Calculated properties

We ran PBEsol (partly with r2SCAN force constants) + T-matrix and Boltzmann transport on interstitial Zn in zinc-blende GeSi in F-43m (ordered model, neutral, 1e20 defects/cm³, 300 K, relaxation-time approximation) (remark: the same calculation in r2SCAN missed its lab check; from a small supercell, whose images affect the defect strongly; the real, disordered material conducts heat much less well) and found that its phonon frequency (below which 50% of the heat is carried) is 1.3 THz and its phonon mean free path (below which 50% of the heat is carried) is 860 nm.